formula  system  theory  remark  d(Rh–O) at the transition state for the bond being cleaved [Å]  magnitude of the TS imaginary frequency with the slab atoms held fixed [cm-1]  net atomic Bader charges summed over the adsorbate in the transition state [e]  change in forward activation energy on including zero-point energy [eV]
reaction RhO(MeCp)* → Rh(MeCp)* + O* on Rh(111)  -  rev-vdW-DF2  -  2.40  111  -0.33  -0.02
the reaction Rh(CH3C(O)CC(CH3)O)(acac)2* → Rh(acac)2* + CH3C(O)CC(CH3)O* on Al/Rh-terminated RhAl(110)  acac: acetylacetonate  rev-vdW-DF2  the barrier may be too low, as DFT didn't follow the whole path; the barrier may be far too high, as the path may not begin at the reactant's lowest pose; the saddle is mainly another motion than the bond's breaking  3.02  54  -2.94  -0.05